r2SCAN gives a Pt_Si× center in Ba2PtSi [R3m] (28-atom cell) an average nearest-neighbor outward relaxation at the defect site of 0.250 angstrom and a largest host-atom relaxation distance of 0.250 angstrom.
r2SCAN gives a neutral Mn vacancy (next to 1 Mn, 7 Ru and 6 V) in V2Mn3Ru3 [R3m] (32-atom cell) (remark: doubtful) an average nearest-neighbor outward relaxation at the defect site of -0.062 angstrom and a largest host-atom relaxation distance of 0.195 angstrom.
r2SCAN gives a V_Li× center (site 1 of 2) in Li2AgInCl6 [R3] (30-atom cell) an average nearest-neighbor outward relaxation at the defect site of 0.090 angstrom and a largest host-atom relaxation distance of 2.132 angstrom.
r2SCAN predicts that a W_Co× center in WCoPt [Imm2] (27-atom cell) has an average nearest-neighbor outward relaxation at the defect site of 0.015 angstrom and a largest host-atom relaxation distance of 0.083 angstrom.
HSE06 predicts that a Zn_Te× center (next to 1 Be and 3 Zn) in BeZnTe2 [P3m1] (36-atom cell) has an average nearest-neighbor outward relaxation at the defect site of -0.138 angstrom and a largest host-atom relaxation distance of 0.418 angstrom.
r2SCAN predicts that a neutral Tl vacancy in Rb2KTlI4 [P2/m] (32-atom cell) has an average nearest-neighbor outward relaxation at the defect site of 0.148 angstrom and a largest host-atom relaxation distance of 0.198 angstrom.
r2SCAN predicts that a P_Pt× center (site 1 of 4) in Ca2HfPt7P3 [I-4m2] (26-atom cell) has an average nearest-neighbor outward relaxation at the defect site of 0.027 angstrom and a largest host-atom relaxation distance of 0.539 angstrom.
r2SCAN predicts that a neutral Si vacancy in TiPtSi [P63mc] (36-atom cell) has an average nearest-neighbor outward relaxation at the defect site of -0.038 angstrom and a largest host-atom relaxation distance of 0.136 angstrom.
r2SCAN gives a Si_Ti× center (11-fold site) in Ti5Ge2Si [Fmmm] (32-atom cell) an average nearest-neighbor outward relaxation at the defect site of 0.003 angstrom and a largest host-atom relaxation distance of 0.195 angstrom.
r2SCAN gives a neutral W-on-Ge antisite (next to 4 Mo, 5 Si and 1 W) in W2MoGe2Si4 [I4mm] (36-atom cell) an average nearest-neighbor outward relaxation at the defect site of 0.006 angstrom and a largest host-atom relaxation distance of 0.041 angstrom.
r2SCAN gives a V_Ba× center in Ba3Pd4Au4 [I-42m] (33-atom cell) an average nearest-neighbor outward relaxation at the defect site of 0.019 angstrom and a largest host-atom relaxation distance of 1.024 angstrom.
r2SCAN gives a neutral O vacancy in Sr2CuO2Cl2 [I4/mmm] (35-atom cell) an average nearest-neighbor outward relaxation at the defect site of -0.062 angstrom and a largest host-atom relaxation distance of 0.184 angstrom.